DFT results

According to HSE06@PBE, β-germanium(IV) nitride has a calculated smallest direct gap of 3.600 eV.